Calculated properties

Crystal  Case  Functional  Remark  Result
Rh–CH3C(O)CHC(CH2)O bond cleavage in Rh(CH3C(O)CHC(CH2)O)(CO)2*, yielding Rh(CO)2* and CH3C(O)CHC(CH2)O*, on Rh(111)  -  RPBE//rev-vdW-DF2  this method puts whole depositions too far uphill  energy change of the surface reaction, each species adsorbed on its own 0.46 eV
hydroxylated monoclinic ZrO2(-111), with 4.5 bridging OH per nm²  reaction O-H* + SiH(NMe2)3 → O-SiH(NMe2)2* + HNMe2 (first ligand exchange), 1.33 nm² cell  ωB97M-V//r2SCAN+rVV10  not checked against measurements  energy of reaction between isolated reactants and isolated products -0.70 eV; ΔE_rxn from the separated reactants to the separated products, at the most favourable site found -1.70 eV; reaction energy ΔE, separated reactants → adsorbed products (before desorption) -1.31 eV; desorption energy E_des (gaseous product) 0.61 eV
cyclo[CH(SiI3)CHCHCHCH](ads) → cyclo[CH(SiI2)CHCHCHCH](ads) + I(ads) over Si-terminated TaSi2 (10-12)  -  r2SCAN+rVV10//rev-vdW-DF2  not checked against measurements; the surface itself rearranges  energy change of the surface reaction, each species adsorbed on its own -1.55 eV
bare Cu(111)  reaction [C2H5O]* + Ru(EtCp)2 → EtCp* + [C2H5O]Ru(EtCp) (Ru(EtCp)2 = bis(ethylcyclopentadienyl)ruthenium) at a full inhibitor layer of ethanol (bound by EtOH → C2H5O* + ½ H2; 4.7 per nm²), less one molecule per cell,, 1.48 nm² cell  rev-vdW-DF2//r2SCAN+rVV10  not checked against measurements  ΔE, separated reactants → separated products 2.04 eV
amorphous Si3N4 film surface with NH2 and NH site densities of 4.3 and 4.3 nm⁻², respectively  reaction N-H* + Si(nBu)(OH)3 → N-Si(nBu)(OH)2* + H2O (Si(nBu)(OH)3 = butyltrihydroxysilane), 1.16 nm² of surface per supercell  r2SCAN+rVV10  not checked against measurements; its edge-sharing tetrahedra may be unusually reactive; one patch of a glass that a learned potential made; the slab has a lower form  energy change of reaction from isolated reactants to adsorbed products -0.82 eV; ΔE, separated reactants → separated products -0.27 eV; desorption energy E_des of the gas-phase product 0.56 eV
amorphous HfO2 with 6.7 OH per nm²  reaction MoCl5 → MoCl4* + Cl* at a full inhibitor layer of acetylacetone (enol) (bound by Hacac + OH* → C5H7O2* + H2O; 3.3 per nm²), less one molecule per cell,, 1.19 nm² cell  rev-vdW-DF2//r2SCAN+rVV10  not checked against measurements; one patch of a glass that a learned potential made; other bonds change too  energy change of reaction from isolated reactants to adsorbed products -1.39 eV
reaction Ru(dmbd)(CO)3* → Ru(CH3C(CH)C(CH2)CH3)(CO)3* + H* on Ru(10-15)  dmbd: 2,3-dimethylbutadiene  optB88-vdW//rev-vdW-DF2  this method puts whole depositions too far uphill  energy change of the surface reaction, each species adsorbed on its own -1.47 eV
clean W(110)  reaction [CHO2]* + HfCl4 → Cl* + [CHO2]HfCl3* at a full inhibitor layer of HCOOH (bound by HCOOH → CHO2* + ½ H2; 7.4 per nm²), 1.48 nm² of surface per supercell  optB88-vdW//r2SCAN+rVV10  not checked against measurements  energy change of reaction from isolated reactants to adsorbed products 0.30 eV